Simulation summary

We ran r2SCAN-D4//ωB97X-D3(BJ) on the gas-phase abstraction Sc(Me-amd)Cp2 + H → Sc(CH3NC(CH3)NCH2)Cp2 + H2 (Me-amd: N,N'-dimethylacetamidinate) (remark: the same calculation in ωB97M-V missed its lab check on transition metals' reaction enthalpies) and found that its reaction enthalpy at 298 K is -92.8 kJ/mol.

We ran r2SCAN on oxygen-site carbon next to hafnium-site tungsten (CO–WHf) in ordered Hf₀.₅Zr₀.₅O₂ [Pc, no. 7] (polar orthorhombic phase, Hf and Zr in alternate (001) planes, charge -2, at a 4-fold site of O, C1 symmetry, local vibrational mode: the only one, mainly a stretch of W-C) (remark: its lab check passed, but had no case like this) and found that its isotope shift of the harmonic wavenumber (¹³C in place of ¹²C at the defect's C) is -32.8 cm-1.

When the gas-phase protolysis Hf(CH3O)Cl3 + CH3OH → Hf(CH3O)2Cl2 + HCl is calculated with CCSD(T)//ωB97X-D3(BJ) (remark: the same calculation in ωB97M-V missed its lab check on transition metals' reaction enthalpies), the reaction enthalpy at 298 K is 6.0 kJ/mol.

When a surface Rh atom (bonded to 9 Rh, and to 2 C of the adsorbate; 0.2 Å above the adsorbate-free surface's top heavy atom) beside the adsorbed product of the step Cu(acac)2 → Cu(acac)* + acac* on bare Rh(111) (coverage 1.01 per nm²) is calculated with r2SCAN ΔSCF on r2SCAN+rVV10 geometries (remark: its lab check passed, but had no case like this; the product may have lower forms), the core-level Rh 3d5/2 binding energy (from the Fermi level, calibrated to one measured line) is 307.08 eV, the core-level Rh 3d5/2 binding-energy shift (relative to the substrate's own line) is -0.14 eV, the initial-state part of the Rh 3d5/2 shift (relative to the substrate's own line) is -0.40 eV and the final-state (screening) part of the Rh 3d5/2 shift (relative to the substrate's own line) is 0.26 eV.

When initially bare rutile TiO2(110), after replacing 0.9 O per nm² by S (surface unit cell of 1.15 nm²) is calculated with r2SCAN+rVV10 (remark: sensitive to the slab's thickness), the highest occupied level of the slab's upper half (relative to vacuum) is -6.96 eV and the lowest unoccupied level of the slab's upper half (relative to vacuum) is -5.44 eV.

When the etch step (*N)SiF3 + HCl(g) → *NH + SiClF3(g) (HCl breaking the last Si-N back bond; once the site has reacted with 2 HF) on amorphous Si₃N₄ functionalized with NH₂ (4.3/nm²) and NH (4.3/nm²) (initial coordination shell of the reacting Si: 3 F at 1.58, 1.58 and 1.58 Å plus 1 N at 1.67 Å, scissile bond 1.67 Å, supercell area 1.16 nm²) is calculated with r2SCAN+rVV10 (remark: not checked against measurements; a proton is already shared or passed in the adsorbed state; one patch of a glass that a learned potential made; one site of one small amorphous model; the surface is metastable, as it has a lower form), the adsorption energy before reaction (negative if bound) is -1.09 eV.

When the band of the antisymmetric C-H stretch of CH3 bonded to Al (4 modes per cell) at the reacting site before the step O-H* + O-AlMe2* → (O)2AlMe* + CH4 (earlier: AlMe3 monomer binds at O-H and loses Me as CH4) on amorphous InGaZnO₄ surface carrying 6.9 × 10¹⁴ OH/cm² (1.2 nm² supercell) is calculated with rev-vdW-DF2 (remark: one small patch, and a learned potential made the glass), the mean length of the stretching bonds is 1.105 Å.

When SiMe2(NMe2)2 adsorbed on bare In0.5Ga0.5As(110) (coverage 0.69 × 10¹⁴ cm⁻², molecular state) is calculated with r2SCAN+rVV10 (remark: the alloy is an ordered stand-in), the net Bader charge on the adsorbate is 0.05 e and the vacuum level shift on adsorption is -0.88 eV.

We ran RPBE on r2SCAN geometries on vacancy-assisted indium migration in ditantalum nitride [P3̄1m, no. 162] (substitutional on the Ta site, paired with V_Ta) (remark: not checked against measurements) and found that its solute-vacancy binding energy (positive if they attract) is 0.44 eV.

When a shorted capacitor of polar (Pca21) Hf0.5Zr0.5O2 (001) between O-ended IrO2(100) electrodes (8 cation planes thick, ordered alloy, rutile IrO2 strained to fit the film, abrupt single-domain model, polarization counted from cubic fluorite, with 1 O removed for each outermost cation at its top interface, polarized toward the top interface) is calculated with TASK on r2SCAN+rVV10 geometries (remark: not checked against measurements; some inner layers became tetragonal or distorted; an electrode reconstructed), the out-of-plane electric field in the film (negative if it opposes the polarization) is -12.1 MV/cm.

We ran rev-vdW-DF2 on the reaction Si2H6* → 2 SiH3* on Ni/Si-terminated NiSi(111) precovered with 1.9 acac per nm² (1.54 nm² cell, acac: acetylacetonate) (remark: not checked against measurements) and found that its reaction energy (each species adsorbed separately) is -1.16 eV.

When the reactant complex of the gas-phase oxidative addition NbCp(CO)3 + CH3CH2I → Nb(C2H5)CpI(CO)3 (singlet spin state) is calculated with ωB97X-D3(BJ), the entropy at 298 K and 1 bar relative to the separated reactants is -178.4 J/(mol K) and the total Hirshfeld charge on the first reactant's atoms is -0.23 e.

When the reaction Al* + F* + Hdmae(g) → Al(dmae)* + HF(g) (dmae = 2-dimethylaminoethoxide) at the added Al atom (originally bonded to 5 F) on α-AlF3(01-12) with one added AlF3 unit (1.92 nm² cell) is calculated with HSE06-D3(BJ)//r2SCAN+rVV10 (remark: not checked against measurements), the reaction energy of the ligand's uptake is -0.95 eV.

We ran r2SCAN on a gallium-on-arsenic antisite defect next to hydrogen at an interstitial site (Ga_As–Hᵢ) in gallium arsenide (net magnetization 0 μB (q = +1), 1 μB (q = 0)) (remark: the spin is unsure; such values missed their lab check) and found that its emission width at 0 K (electron capture at charge +1) is 0.12 eV.

We ran HISS on an N dangling bond (backed by two Si) with O in place of the N near the interface of SiO2 on Si3N4 (0.4 Å into the amorphous Si3N4 from interface 1) (remark: one site in one model; shallow levels aren't counted) and found that its stable charge across the gap of amorphous Si3N4 is 0.00 e.

We ran r2SCAN on silicon-site aluminum next to hydrogen at an interstitial site (Al_Si–Hᵢ) in hafnium silicate [I4₁/amd, no. 141] (most stable geometry for each charge state) (remark: the pair may not be bound; not checked against measurements) and found that its transition level above valence band (0/-2) is 4.39 eV, its pressure coefficient of the transition level's height above the valence band (0/-2) is 11 meV/GPa and its pressure coefficient of the transition level's depth below the conduction band (0/-2) is 14 meV/GPa.